First-principles data

When the (11-20) facet of AlAs2B (R3m) (3.7 Å thick film) is calculated with DFT (PBEsol), the average distance from each atom to its closest neighbor is 2.095 angstrom, the film thickness (nucleus to nucleus) is 2.681 angstrom and the separation of the closest pair of atoms is 1.973 angstrom.
When a sheet of Sn4Se5S3 (Cm) (1 layer) is calculated with PBE+D3(BJ), the average distance from each atom to its closest neighbor is 2.648 angstrom, the out-of-plane distance between the outermost atoms is 3.248 angstrom, the lattice constant a is 7.536 angstrom and the lattice constant b is 13.04 angstrom.
When a free-standing 2D crystal of Au2O4S (Fddd) (2-layer-thick film) is calculated with r²SCAN+D3(BJ), the average distance from each atom to its closest neighbor is 1.648 angstrom, the out-of-plane distance between the outermost atoms is 5.811 angstrom and the average interlayer spacing is 4.026 angstrom.
We ran DFT (r2SCAN) on the (110) facet of TaW (Cmme) (5.2 Å thick film) and found that its average distance from each atom to its closest neighbor is 2.585 angstrom, its film thickness (nucleus to nucleus) is 3.708 angstrom and its separation of the closest pair of atoms is 2.488 angstrom.
We ran DFT (PBE) on the (111) facet of Cl6Tl2W (Fm-3m) (11.6 Å thick film) and found that its average distance from each atom to its closest neighbor is 2.586 angstrom, its film thickness (nucleus to nucleus) is 8.607 angstrom and its separation of the closest pair of atoms is 2.369 angstrom.
We ran DFT (PBEsol) on the (010) facet of ordered Sn0.25Ge0.75Te (Cm) (6.3 Å thick film) and found that its average distance from each atom to its closest neighbor is 2.711 angstrom, its film thickness (nucleus to nucleus) is 4.287 angstrom and its separation of the closest pair of atoms is 2.563 angstrom.
We ran DFT (PBE) on the (11-20) facet of TeY (P6_3/mmc) (8.5 Å thick film) and found that its average distance from each atom to its closest neighbor is 3.022 angstrom, its film thickness (nucleus to nucleus) is 6.834 angstrom and its separation of the closest pair of atoms is 2.974 angstrom.
We ran DFT (PBEsol) on the (11-20) facet of AgCd (P-6m2) (6.0 Å thick film) and found that its average distance from each atom to its closest neighbor is 2.800 angstrom, its film thickness (nucleus to nucleus) is 4.535 angstrom and its separation of the closest pair of atoms is 2.792 angstrom.
We ran DFT (PBEsol) on the (11-20) facet of PtRh (R-3m) (6.8 Å thick film) and found that its average distance from each atom to its closest neighbor is 2.616 angstrom, its film thickness (nucleus to nucleus) is 5.301 angstrom and its separation of the closest pair of atoms is 2.572 angstrom.
When the (010) surface of CdTaVO6 (Cm) (7.4 Å film) is calculated with DFT (PBEsol), the average distance from each atom to its closest neighbor is 1.827 angstrom, the film thickness (nucleus to nucleus) is 6.217 angstrom and the separation of the closest pair of atoms is 1.627 angstrom.
We ran DFT (PBE) on the (11-20) surface of O3-NaCoO2 (R-3m) (5.9 Å film) and found that its average distance from each atom to its closest neighbor is 1.981 angstrom, its film thickness (nucleus to nucleus) is 5.024 angstrom and its separation of the closest pair of atoms is 1.837 angstrom.
When the (11-20) surface of TiNbAlC (P-3m1) (7.7 Å film) is calculated with DFT (PBEsol), the average distance from each atom to its closest neighbor is 2.245 angstrom, the film thickness (nucleus to nucleus) is 6.105 angstrom and the separation of the closest pair of atoms is 2.005 angstrom.
When the (010) facet of CdHg4Se4Te (Imm2) (4.5 Å thick film) is calculated with DFT (PBE), the average distance from each atom to its closest neighbor is 2.637 angstrom, the film thickness (nucleus to nucleus) is 3.120 angstrom and the separation of the closest pair of atoms is 2.613 angstrom.
We ran DFT (PBE) on the (10-10) surface of dhcp Al (P63/mmc) (4.9 Å film) and found that its average distance from each atom to its closest neighbor is 2.762 angstrom, its film thickness (nucleus to nucleus) is 3.186 angstrom and its separation of the closest pair of atoms is 2.754 angstrom.
When the (10-10) facet of C2NbZr (R-3m) (4.6 Å thick film) is calculated with DFT (PBEsol), the average distance from each atom to its closest neighbor is 2.083 angstrom, the film thickness (nucleus to nucleus) is 3.523 angstrom and the separation of the closest pair of atoms is 1.991 angstrom.
When the (11-20) facet of ordered Mg0.2Zn0.8Te (R3m) (8.8 Å thick film) is calculated with DFT (PBE), the average distance from each atom to its closest neighbor is 2.645 angstrom, the film thickness (nucleus to nucleus) is 7.436 angstrom and the separation of the closest pair of atoms is 2.615 angstrom.
We ran DFT (PBEsol) on the (001) facet of As2Ta (C2/m) (20.2 Å thick film) and found that its average distance from each atom to its closest neighbor is 2.576 angstrom, its film thickness (nucleus to nucleus) is 18.63 angstrom and its separation of the closest pair of atoms is 2.442 angstrom.
When the (101) facet of Bi2Fe2Rb (I4/mmm) (7.0 Å thick film) is calculated with DFT (PBEsol), the average distance from each atom to its closest neighbor is 2.710 angstrom, the film thickness (nucleus to nucleus) is 5.967 angstrom and the separation of the closest pair of atoms is 2.302 angstrom.
When the (11-20) facet of HgS2Ta (R-3m) (9.9 Å thick film) is calculated with DFT (PBEsol), the average distance from each atom to its closest neighbor is 2.485 angstrom, the film thickness (nucleus to nucleus) is 8.908 angstrom and the separation of the closest pair of atoms is 2.267 angstrom.
When the (010) facet of ordered PtGe0.5Si0.5 (P2_1/m) (7.3 Å thick film) is calculated with DFT (PBEsol), the average distance from each atom to its closest neighbor is 2.394 angstrom, the film thickness (nucleus to nucleus) is 5.886 angstrom and the separation of the closest pair of atoms is 2.346 angstrom.
When the (100) facet of HfO4Sn (Cmmm) (6.8 Å thick film) is calculated with DFT (PBE), the average distance from each atom to its closest neighbor is 2.016 angstrom, the film thickness (nucleus to nucleus) is 6.344 angstrom and the separation of the closest pair of atoms is 1.960 angstrom.
We ran DFT (PBE) on a (110)-cut slab of CoFe (thickness of about 10 Å, with substitution of the outermost Fe by Hf) and found that its average distance from each atom to its closest neighbor is 2.435 angstrom, its out-of-plane distance between the outermost atoms is 8.865 angstrom and its substituent–host NN distance in the slab is 2.523 angstrom.
We ran DFT (PBEsol) on the (001) facet of rocksalt SbY (18.3 Å thick film) and found that its average distance from each atom to its closest neighbor is 3.031 angstrom, its film thickness (nucleus to nucleus) is 15.55 angstrom and its separation of the closest pair of atoms is 2.972 angstrom.
We ran DFT (PBEsol) on the (010) facet of CSi7 (Cm) (3.6 Å thick film) and found that its average distance from each atom to its closest neighbor is 2.040 angstrom, its film thickness (nucleus to nucleus) is 2.993 angstrom and its separation of the closest pair of atoms is 1.788 angstrom.
When the (001) surface of In (I4/mmm) (4.5 Å film) is calculated with DFT (PBEsol), the average distance from each atom to its closest neighbor is 3.304 angstrom and the film thickness (nucleus to nucleus) is 2.292 angstrom.
When the (11-20) surface of GdEuO2 (R3m) (5.7 Å film) is calculated with DFT (PBE), the average distance from each atom to its closest neighbor is 2.207 angstrom, the film thickness (nucleus to nucleus) is 3.816 angstrom and the separation of the closest pair of atoms is 2.129 angstrom.
We ran DFT (PBEsol) on the (110) surface of Zn2SiO4 (I-42d) (12.4 Å film) and found that its average distance from each atom to its closest neighbor is 1.716 angstrom, its film thickness (nucleus to nucleus) is 12.04 angstrom and its separation of the closest pair of atoms is 1.596 angstrom.
We ran DFT (PBEsol) on the (100) facet of ReSi4V (C2/m) (7.7 Å thick film) and found that its average distance from each atom to its closest neighbor is 2.503 angstrom, its film thickness (nucleus to nucleus) is 6.319 angstrom and its separation of the closest pair of atoms is 2.484 angstrom.
We ran DFT (PBE) on the (11-20) facet of ordered GaP0.6As0.4 (R3m) (5.9 Å thick film) and found that its average distance from each atom to its closest neighbor is 2.387 angstrom, its film thickness (nucleus to nucleus) is 4.569 angstrom and its separation of the closest pair of atoms is 2.345 angstrom.
We ran DFT (PBE) on the (001) surface of PdSe2 (Pa-3) (12.5 Å film) and found that its average distance from each atom to its closest neighbor is 2.480 angstrom, its film thickness (nucleus to nucleus) is 11.07 angstrom and its separation of the closest pair of atoms is 2.409 angstrom.
When the (001) surface of β-FeB (Pnma) (8.0 Å film) is calculated with DFT (PBE), the average distance from each atom to its closest neighbor is 1.913 angstrom, the film thickness (nucleus to nucleus) is 6.995 angstrom and the separation of the closest pair of atoms is 1.664 angstrom.
When the (11-20) surface of Si3CGe2 (P3m1) (3.6 Å film) is calculated with DFT (PBEsol), the average distance from each atom to its closest neighbor is 2.083 angstrom, the film thickness (nucleus to nucleus) is 2.802 angstrom and the separation of the closest pair of atoms is 1.806 angstrom.